Formula	Symmetry	Theory	Formation enthalpy [eV per atom]
cubic RbInGeCl₆	#216	r2SCAN meta-GGA	-1.31
TiTa2VCr5	P-3m1	r2SCAN meta-GGA	0.00
trigonal Y₂Mg₂O₅	#164	r2SCAN meta-GGA	-3.39
tetragonal TiWSn₂	#85	r2SCAN meta-GGA	-0.03
orthorhombic CuSc₂O₃(TeO₃)	#57	r2SCAN+rVV10	-2.36
CrB-type niobium monoboride	-	r2SCAN meta-GGA	-0.85
tetragonal BiGa₂O₅	#129	r2SCAN+rVV10	-1.50
monoclinic CuGa₃O₅	#11	r2SCAN meta-GGA	-1.80
orthorhombic BaHfAg₄	#65	r2SCAN meta-GGA	-0.09
tetragonal Zr₂Mo₂Si	#129	r2SCAN meta-GGA	-0.22
triclinic RuPoBr₆	#2	HSE06+D3	-0.42
In3N	P3m1	r2SCAN meta-GGA	-0.02